We ran QSGW with the vertex on BiAsO4 (space group I41/a) and found that its band gap by QSGW with the vertex is 5.44 eV and its least direct gap by QSGW with the vertex is 5.59 eV.